{"formula": "Fe-Ni-Pd compound FeNiPd6", "sg": "P4/mmm, tetragonal", "xc": "r2SCAN meta-GGA", "total magnetic moment per atom [Bohr magnetons per atom]": 0.81}
{"formula": "LiMn2GeO6", "sg": "P1, triclinic", "xc": "r2SCAN+U", "total magnetic moment per atom [Bohr magnetons per atom]": 0.00}
{"formula": "LaFeRuSi2 (lanthanum iron ruthenium silicide)", "sg": "I-4m2, tetragonal", "xc": "r2SCAN meta-GGA", "total magnetic moment per atom [Bohr magnetons per atom]": 0.00}
{"formula": "AgCdF4", "sg": "I4/mcm", "xc": "r2SCAN meta-GGA", "total magnetic moment per atom [Bohr magnetons per atom]": 0.00}
{"formula": "Li2YPuF8 (lithium yttrium plutonium fluoride)", "sg": "I-4, tetragonal", "xc": "r2SCAN meta-GGA", "total magnetic moment per atom [Bohr magnetons per atom]": 0.42}
{"formula": "Ni2(SeO3)(SeO4)", "sg": "Cm", "xc": "r2SCAN+U+rVV10", "total magnetic moment per atom [Bohr magnetons per atom]": 0.00}
{"formula": "HfCo4B", "sg": "P6/mmm", "xc": "r2SCAN meta-GGA", "total magnetic moment per atom [Bohr magnetons per atom]": 0.00}
{"formula": "NpO(PO4)", "sg": "Pnma, orthorhombic", "xc": "r2SCAN+U", "total magnetic moment per atom [Bohr magnetons per atom]": 0.00}